As measured, BaO (Fm-3m) has an ionisation energy of 5 eV (photoemission threshold). r²SCAN gives the (100) surface of rock-salt BaO in Fm-3m an ionization potential (IP) of 3.21 eV.